Calculated properties

chalcopyrite TlCuS2 (I-42d) by hybrid DFT (HSE06) → net magnetic moment μ 0.00 μB per atom
Al2Te2S (#9), (010) surface by r²SCAN+rVV10 → specific surface energy 0.47 J/m²
alumotantite (AlTaO4) by hybrid DFT (HSE06) → calculated energy gap 5.02 eV
Ti5Fe4Tl2 (#65) by DFT (r2SCAN) → ρ_calc 8.20 g/cm^3, decomposition energy (negative if stable) 86 meV per atom, cohesion energy 4.29 eV atom⁻¹, N(EF) 0.66 per eV per atom
ordered AlGe0.5Si0.5SbO6 (#35), (010) surface by r²SCAN+rVV10 → E_vac − E_VBM (semilocal DFT) 8.21 eV, electron affinity Eea calculated with a semilocal XC functional 5.11 eV
pyrite-type CdSe2 (Pa-3) by r²SCAN+rVV10 → rigidity modulus 23 GPa, elastic modulus (E) 60 GPa
Y3Ru2In (#63) by rev-vdW-DF2 → E_f -0.36 eV atom⁻¹
Ba2GaNbO6 (Fm-3m) by DFT (r2SCAN) → ρ_calc 6.75 g/cm^3, decomposition energy (negative if stable) -5 meV per atom, cohesion energy 5.98 eV atom⁻¹
ordered Cs2Ba0.5Ca0.5H4 (#65), (100) surface by DFT (r2SCAN) → VBM depth below vacuum 3.91 eV
BaIrAs2 (#12) by DFT (r2SCAN) → E_f -0.84 eV atom⁻¹
Ba2In5As5 (#62) by r²SCAN+rVV10 → E_f -0.74 eV atom⁻¹
Fe2Ga2S5 (#164) by r²SCAN+rVV10 → interlayer sliding barrier 1.45 meV/Å^2
CaCuSbS3 (#31) by r²SCAN+rVV10 → rigidity modulus 16 GPa, elastic modulus (E) 41 GPa
PaO(OH)3·2H2O (Cm), no spin by r²SCAN+rVV10 → mean atomic volume 8.3 Å^3/atom
Nb2Ni7 (#12) by DFT (r2SCAN) → mean atomic volume 11.9 Å^3/atom
Y2Ru3Ga (#166) by DFT (r2SCAN) → rigidity modulus 46 GPa, elastic modulus (E) 125 GPa